Computed values

Formula  Space group  Functional  Δn  Index of refraction (n)
Pb3In2S6  C2/m  r²SCAN, of the electrons alone, at long wavelengths  0.135  3.170
calcite-type GaBO3  R-3c  r²SCAN, of the electrons alone, at long wavelengths  0.093  1.860
triclinic Na₅Ba₄SrMg₅Ga₅Se₂₀  P1  r²SCAN, of the electrons alone, at long wavelengths  0.065  2.228
trigonal NaLi₇Zn₄Se₄S₄  P3m1  r²SCAN, of the electrons alone, at long wavelengths  0.102  2.231